Computed values

Q: What does ωB97X-D3(BJ) give for gaseous PtMe2(PMe3)⁻ (doublet, anion of: dimethyl(trimethylphosphine)platinum)?
A: The Pt partial atomic charge (Hirshfeld) is -0.10 e, the lowest Hirshfeld charge on a single methyl ligand is -0.42 e, the highest Hirshfeld charge on any one methyl ligand is -0.34 e, the Hirshfeld partial charge on PMe3 is -0.14 e, the Hirshfeld spin population ρ_spin(Pt) is 0.59 and the Hirshfeld spin population per methyl ligand (minimum value) is 0.07.

Task: estimate the PBEsol ΔSCF on r²SCAN+rVV10 geometries result for a Cl atom (in Cl3Si; bonded to Si, and to Zn of the surface; Cl-Si 2.17 Å, Cl-surface Zn 2.42 Å) of the adsorbed product of the step Si2Cl6 → SiCl3* + SiCl3* (SiCl3 = trichlorosilyl) on pristine wurtzite ZnO(10-10) (coverage 0.75 × 10¹⁴ cm⁻²) (remark: its lab check passed, but had no case like this; the product may have lower forms).
Answer: Cl 2p3/2 core-level binding energy (CLBE, from the surface's pre-adsorption vacuum level, aligned to one measured peak) 204.82 eV

Q: What does DFT (r2SCAN) give for the Si_Sn defect in rutile SnO2 [No. 136] (charge 0, D2h symmetry, local vibrational mode: the 3rd highest of 3, in a phonon gap) (remark: its lab check passed, but had no case like this; may lie within the host's longitudinal optical band)?
A: The harm. freq. is 400 1/cm.

Q: What does DD-r²SCAN give for a vacancy of O next to a vacancy of Zr in HfZrO4 [Pc] (on the O site with 1 Hf + 2 Zr neighbours at a mean 2.11 Å, net spin 0 μB at charge -2 and 1 μB at charge -3) (remark: such barriers missed their lab check, and real ones can be far lower)?
A: The classical e⁻ capture barrier (CCD curve crossing, q_initial = -2) is 0.01 eV and the Eb (Marcus), electron capture, q = -2 is 0.01 eV.

Q: What does r²SCAN-D4/SMD//B3LYP-D4 give for neutral Zr–O bond hydrolysis in Zr(OH)3–OZr(OH)3 (ZrO2 cluster model) in water (no further explicit waters, etchant at 1 mol/L, hydrolysis) (remark: this method missed its lab check; includes the metal's uptake of water; the metal may hold too few waters; forms with a further bridge, which can be much lower, were left out)?
A: The complexation free energy at 25 °C (reactant complex minus separated reactants) is -16.9 kJ mol⁻¹, the Gibbs energy of activation Δ‡G from separated reactants (zirconium–oxygen bond cleavage, T = 25 °C) is 36.9 kJ mol⁻¹ and the product-complex free energy at 25 °C, referenced to the free reactants is 28.0 kJ mol⁻¹.

Q: What does PBEsol on HSE06 geometries give for the Ir_Ti defect in rutile TiO2 [No. 136] (charge +2, spin 3/2, about D2h symmetry, nucleus: Ti with 6 O at 1.93 to 2.06 Å, 3.63 Å from the atom with the most spin, mean of 4 alike)?
A: The atomic spin population (Voronoi partitioning) is 0.007 electrons.

Task: estimate the DD-PBE0 on HSE06 geometries result for the Sr_Zr–Ta_Zr center in baddeleyite (ZrO2) (charge 0, spin 1/2, about C1 symmetry, nucleus: Zr with 7 O at 2.03 to 2.47 Å, 2.04 Å from the atom with the most spin) (remark: this charge is never the stable one; the isotropic part lacks core polarization).
Answer: Zr-91 spin-dipolar hyperfine constant A_dip (A∥ = A_iso + 2A_dip) 0.75 MHz

Q: What does DFT (r2SCAN) give for a Zn atom (bonded to 3 O; to 4 O without the defect; 1.77 Å from the defect) at an O vacancy (charge 0; the missing O was bonded to 4 Zn; nearest metals Zn at 1.6 Å, Zn at 1.8 Å, Zn at 1.9 Å, Zn at 2.1 Å and Zn at 3.5 Å) in indium zinc oxide (amorphous, 1 In per 3 Zn) (remark: not checked against measurements; a learned potential made the glass; with the core hole its sign may differ)?
A: The Zn 1s BE shift (initial state only) vs. mean Zn BE of the defect-free film is 0.77 eV and the initial-state Zn 1s core-level binding energy shift relative to the same atom in the defect-free structure is 0.97 eV.

Q: What does PBEsol ΔSCF on r²SCAN+rVV10 geometries give for a surface Si atom (bonded to 3 Co and 3 Si, and to Br of the adsorbate; 0.1 Å below the adsorbate-free surface's top heavy atom; one of 2 alike) beside reacted SiBr4 (split into Br2Si (on Co and Si) and 2 × Br (on Co and Si)) on (111)-oriented CoSi2 with a bare surface ending in the atomic planes Si, Co, Si (coverage 0.91 × 10¹⁴ cm⁻²) (remark: its lab check passed, but had no case like this; other products may be lower)?
A: The EB(Si 2p3/2) (EF = 0, calibrated to one experimental line) is 99.57 eV and the XPS chemical shift of Si 2p3/2 from the substrate component is -0.01 eV.

Q: What does hybrid DFT (HSE06) give for the C_Si–V_Si center in alpha-quartz SiO2 (most stable geometry for each charge state) (remark: depends on the cell's size; not checked against measurements)?
A: The minimum principal component of the elastic dipole tensor for q = 0 (positive = expansive) is -32.9 eV, the intermediate eigenvalue of the elastic dipole tensor in charge state 0 (positive for lattice expansion) is -12.2 eV and the largest principal value of the elastic dipole tensor in charge state 0 (positive for lattice expansion) is 15.6 eV.

Task: estimate the DFT (r2SCAN) result for the Ta_Al defect in trigonal intermetallic Ni2Al3 [No. 164] (most favorable crystallographically distinct site) (remark: not checked against measurements).
Answer: defect formation energy of dissolved Ta, chemical potentials fixed by bulk Ta and bulk Al 1.58 eV

Q: What does r²SCAN+rVV10 give for the band of the Ir-H stretch of IrH bonded to 9 Ir (one mode per cell) at the reacting site before the step Cl* + H* → HCl (earlier: HCl dissociates at a bond to H) on bare Ir(111) (1.0 nm² cell) (remark: not checked against measurements)?
A: The infrared band strength per cell for out-of-plane polarisation is 0.9 km/mol.

Q: What does HSE06 ΔSCF on r²SCAN geometries give for a metal with a share of the trapped electrons at interstitial H (charge -1; with two electrons trapped on metals) in amorphous In-Ga-Zn oxide (In:Ga:Zn = 1:1:4) (remark: not checked against measurements; a learned potential made the glass; some sites may ionize in a larger cell; some sites aren't minima in HSE06; some sites include a lasting rearrangement of the glass; most sites are probably less stable than at charge +1)?
A: The 1σ spread of the In 3d core-level binding-energy shift over 26 sites where that atom is In is 0.28 eV.

Q: What does ωB97X-D3(BJ) give for the gas-phase ligand-exchange reaction SiH2I2 + SiCl(CH3)3 → SiHClI2 + SiH(CH3)3?
A: The d(Si-H) for the reacting bond of reactant 1 is 1.48 Å, the Mayer bond order of the reacting Si-H bond in the first reactant is 0.94, the Hirshfeld charge of Si in the first reactant is 0.24 e, the length of the reacting Si–Cl bond in the second reactant is 2.08 Å, the Si–Cl Mayer bond order in the second reactant (reacting bond) is 1.09 and the net atomic charge of Si in the second reactant from Hirshfeld analysis is 0.39 e.

Q: What does HSE06 on r²SCAN geometries give for an O atom (bonded to 1 Ga and 2 Zn; 2.58 Å from the defect) at interstitial H (charge -1; as a hydroxyl; nearest metals Ga at 2.4 Å, Ga at 2.6 Å, Zn at 2.7 Å, Ga at 3.0 Å and Ga at 3.2 Å) in gallium zinc oxide (amorphous, 5 Ga per 1 Zn) (remark: such values missed their lab check; a learned potential made the glass; metals trap two of the electrons; includes a lasting rearrangement of the glass)?
A: The ¹⁷O quadrupole coupling C_Q (eQV_zz/h) is 4.88 MHz.

Q: What does r²SCAN+rVV10 give for perovskite BaTiO3 with 1 Mg for Ti and 1 O vacancy in 8 formula units (lowest arrangement found, stress-free, space group Cm, pseudocubic axes a ≤ b ≤ c) (remark: this method missed its lab check; the cell is polar, so this may be a frozen ferroelectric's response)?
A: The frequency of the soft mode polarized along a is 129 1/cm, the soft-mode frequency (E ∥ b) is 129 1/cm, the soft-mode frequency along the c axis is 168 1/cm, the soft-mode fraction of the ionic dielectric tensor component ε_ion,aa is 0.15, the soft-mode dielectric strength normalised to the sum over all polar phonons (E ∥ b) is 0.15 and the soft-mode share of the c-axis lattice permittivity is 0.26.

Q: What does r²SCAN molecular dynamics give for the recoil ejection of Al from the surface of clean Al(110) surface (single MD trajectory, 5.462 eV outward normal recoil of Al (11 Al-Al surface bonds, depth 1.28 Å below the top atom), cell area 0.90 nm², 0 K)?
A: The upward displacement of the Al atom at 65.33 fs is 3.58 Å, the upward displacement of the Al atom at 75.57 fs is 4.02 Å, the upward displacement of the Al atom at 89.58 fs is 4.56 Å, the upward displacement of the Al atom at 106.39 fs is 5.09 Å and the upward displacement of the Al atom at 123.64 fs is 5.53 Å.

Q: What does r²SCAN+rVV10 give for m-phase HfO2 (P21/c) containing yttrium at 3.12% and phosphorus at 3.12% of all cations (zero pressure, one Hf30YPO64 SQS)?
A: The Q_Bader(Y), mean is 2.24 e, the Q_Bader(Hf), mean is 2.72 e, the Q_Bader(P), mean is 3.86 e and the Q_Bader(O), mean is -1.37 e.

Task: estimate the r²SCAN with half a core hole result for an O atom (of a hydroxyl; neighbours Ga at 1.87 Å (which has 4 O), Ga at 1.96 Å (6 O); H at 0.976 Å; 0.98 Å from the defect) at interstitial H (charge +1; as a hydroxyl; nearest metals Ga at 2.4 Å, Ga at 2.5 Å, In at 3.0 Å, Ga at 3.2 Å and Ga at 3.3 Å) in indium gallium oxide (amorphous, 1 In per 2 Ga) (remark: such values missed their lab check; a learned potential made the glass; includes a lasting rearrangement of the glass).
Answer: O K-edge XANES onset shift (same atom, with defect minus without) 2.92 eV and centre-of-gravity shift of the O K-edge absorption spectrum with respect to the same atom in the defect-free cell 1.49 eV

Task: estimate the DFT (r2SCAN) result for cubic barium fluoride (BaF2) [No. 225] (fluorite structure, uniaxial tension along [110], all other stress components relaxed).
Answer: stored elastic energy at 15% elongation 78.4 meV per atom

Q: What does ωB97M-V/SMD//B3LYP-D4 give for the second transition state in the aqueous cleavage of the Mo-N bond of MoO2(OH)-NHMoO2OH (a cluster model of the oxidised surface of a nitride of Mo) by HF with H3O⁺ (3 further explicit waters, etchant at 1 mol/L, its parts already together, a path on which the metal first binds the new group; at this point: Mo-N breaks)?
A: The Mo-N Wiberg bond order (bond to the leaving group) is 0.08, the partial charge on the central Mo from IAO population analysis is 1.94 e and the q_IAO(leaving N) is -0.89 e.

Q: What does HSE06 (partly with r²SCAN force constants) + T-matrix and Boltzmann transport give for the S_C defect in 3C-SiC [No. 216] (q = +1, 1 unpaired spin, without phonon-carrier scattering) (remark: the same calculation in r2SCAN missed its lab check on dopants that give free carriers; the defect's scattering is probably a little low; leaves out scattering by the defect's spin or reorientation; may not be converged in the phonon mesh)?
A: The lattice contribution to the thermal conductivity at 300 K with 1 × 10¹⁷ defects per cm³ is 540 W/(m K), the lattice thermal conductivity κL (300 K, 1e18 defects/cm³) is 532 W/(m K), the phononic thermal conductivity at 300 K with 1 × 10¹⁹ defects per cubic centimetre is 475 W/(m K), the lattice contribution to the thermal conductivity at 300 K with 1 × 10²⁰ defects per cm³ is 315 W/(m K) and the kL (300 K, defect conc. 1e21 cm⁻³) is 160 W/(m K).

Task: estimate the r²SCAN+rVV10 result for the etch step (*N)2SiCl2 + HCl(g) → (*N)SiCl3 + *NH (HCl breaking the Si-N back bond; once the site has reacted with 1 HCl; the site also has a dative bond to *NH2) on β-Si3N4(0001) with 6.0 Cl and 6.0 NH per nm² (1.50 nm² cell) (remark: not checked against measurements; includes the relief of any strain from the step before; other bonds change too).
Answer: relative energy of the product (separated reactants = 0) -1.41 eV

Q: What does HSE06 on r²SCAN geometries give for an O atom (neighbours Ga at 1.85 Å (which has 3 O), Zn at 2.02 Å (6 O), Zn at 2.17 Å (4 O), In at 2.25 Å (5 O); 2.42 Å from the defect) at an O vacancy with one H 2.8 Å away (charge 0; as H on metal; the missing O was bonded to 2 In, 1 Ga and 1 Zn; the metals nearest to the vacant site are In at 1.2 Å, Zn at 1.9 Å, Ga at 2.5 Å, In at 3.2 Å and Zn at 3.4 Å) in amorphous indium gallium zinc oxide with an atomic ratio of In:Ga:Zn = 1:3:6 (remark: a learned potential made the glass; it may ionize in a larger cell; this form is never the stable one in HSE06)?
A: The s-orbital spin population in the atom's PAW sphere is 0.006 electrons and the α minus β p-electron population in the atom's PAW sphere is 0.037 electrons.